Within HSE06 on r2SCAN geometries, a Zn atom (bonded to 4 O; 2.94 Å from the defect) at interstitial H (charge +1; as a hydroxyl; nearest metals Ga at 2.5 Å, Zn at 2.5 Å, Zn at 2.7 Å, Ga at 2.7 Å and Ga at 2.8 Å) in a-InGaZnO4 (remark: such values missed their lab check; a learned potential made the glass; includes a lasting rearrangement of the glass) is found to have a ⁶⁷Zn NMR quadrupolar coupling parameter C_Q of -20.6 MHz.